Simulation summary

According to LAK on r²SCAN geometries, a Zn atom (bonded to 4 O; 3.58 Å from the defect) at an O vacancy (charge +2; the missing O was bonded to 1 In, 1 Ga and 1 Zn; nearest metals Zn at 1.7 Å, In at 2.1 Å, Ga at 2.9 Å, Zn at 3.2 Å and Zn at 3.5 Å) in a-InGaZnO$_4$ (cooling rate 270 K/ps) (remark: such values missed their lab check; a learned potential made the glass; includes a lasting rearrangement of the glass) has a nuclear quadrupole coupling constant C_Q of ⁶⁷Zn of -18.9 MHz.